According to r²SCAN on HSE06 geometries, an arsenic-for-oxygen substitution (As(O)) in ZnO (charge 0, spin 1/2, about Cs symmetry, nucleus: O with 4 Zn at 1.96 to 1.98 Å, 3.3 Å from the atom with the most spin, mean of 2 alike) has an oxygen-17 quadrupole coupling constant (QCC) of -0.93 MHz and a Voronoi atomic spin population ρ of 0.029 electrons.
At the r²SCAN on HSE06 geometries level, Au on Si's site in α-quartz SiO2 (space group P3221) (charge 0, spin 1/2, about C1 symmetry, nucleus: O with 1 Si at 1.61 Å and 1 Au at 1.92 Å, part of the defect, 2.64 Å from the atom with the most spin) shows an oxygen-17 quadrupole coupling constant (QCC) of -8.24 MHz and a Voronoi atomic spin population ρ of 0.010 electrons.
At the hybrid DFT (HSE06) level, a carbon-for-oxygen substitution next to a fluorine-for-oxygen substitution (C(O)–F(O)) in monoclinic HfO₂ (charge +2, spin 1/2, on the O site with 3 Hf at a mean 2.08 Å and the O site with 3 Hf at a mean 2.08 Å, about C1 symmetry, nucleus: O with 3 Hf at 2.05 to 2.13 Å, 2.77 Å from the atom with the most spin) (remark: the sign means little, as η is near 1) shows an oxygen-17 quadrupole coupling constant (QCC) of 0.75 MHz and an asymmetry of the EFG tensor of 0.99.
According to r²SCAN on HSE06 geometries, a silicon-for-gallium substitution next to a zinc-on-gallium antisite (Si(Ga)–Zn(Ga)) in InGaZnO₄ (space group P2/m, #10) (Ga and Zn ordered in rows, charge +1, spin 1/2, about C1 symmetry, nucleus: O with 1 Ga at 1.94 Å and 2 Zn at 2.06 to 2.15 Å, with the most spin) has an oxygen-17 quadrupole coupling constant (QCC) of -7.49 MHz and a Voronoi atomic spin population ρ of 0.575 electrons.
At the r²SCAN on HSE06 geometries level, a carbon-for-aluminum substitution (C(Al)) in α-Al₂O₃ (charge +2, spin 1/2, about C1 symmetry, nucleus: O with 4 Al at 1.88 to 2.04 Å, 2.44 Å from the atom with the most spin) shows an oxygen-17 quadrupole coupling constant (QCC) of -1.31 MHz and a Voronoi atomic spin population ρ of 0.178 electrons.
According to PBEsol on HSE06 geometries, an iron-for-titanium substitution (Fe(Ti)) in rutile TiO₂ (space group P4₂/mnm, #136) (charge +2, spin 2, about Cs symmetry, nucleus: O with 3 Ti at 1.91 to 2.01 Å, 4.09 Å from the atom with the most spin, mean of 2 alike) (remark: the sign means little, as η is near 1) has an oxygen-17 quadrupole coupling constant (QCC) of 0.80 MHz.
According to r²SCAN on HSE06 geometries, interstitial H in monoclinic ZrO2 (space group P21/c) (charge 0, spin 1/2, about C1 symmetry, nucleus: O with 4 Zr at 2.15 to 2.26 Å, 3.88 Å from the atom with the most spin) (remark: this charge is never the stable one) has an oxygen-17 quadrupole coupling constant (QCC) of -0.54 MHz and a Voronoi atomic spin population ρ of 0.029 electrons.
At the r²SCAN on HSE06 geometries level, a carbon-for-nitrogen substitution next to a missing nitrogen atom (C(N)–V(N)) in Si₂N₂O (space group Cmc2₁, #36) (charge +3, spin 1/2, about C1 symmetry, nucleus: O with 2 Si at 1.62 to 1.63 Å, 2.79 Å from the atom with the most spin) shows an oxygen-17 quadrupole coupling constant (QCC) of -4.92 MHz and a Voronoi atomic spin population ρ of 0.028 electrons.